Computed values

* Mn6Ga2N (space group P4/mmm): DFT (r2SCAN) spontaneous volume magnetostriction ω$_{s}$ relative to the non-magnetic state 27.55 %, Σ$_{M}$ 7.71 %